Simulation summary

r2SCAN+D3(BJ)-ATM gives the (10-10) surface of Ca3PdIn3Sn2 in P-62m (13.1 Å film) a surface energy per unit area of 0.92 J m⁻².

PET-OMAD-S (machine-learned potential) predicts that the (100) face of ScHfIr2 in I4/mmm (6.6 Å thick) has a surface energy per unit area of 1.92 J m⁻².